r²SCAN+rVV10 predicts that RbClF6 in #148 has a crystallographic density Dx of 3.36 g/cm^3, an energy relative to the most stable decomposition products of -56 meV per atom and an atomization energy per atom of 2.27 eV/atom.

r²SCAN+rVV10, averaged at 300 K gives Bi2IBr in #12 an average hole effective mass of 0.43 mₑ.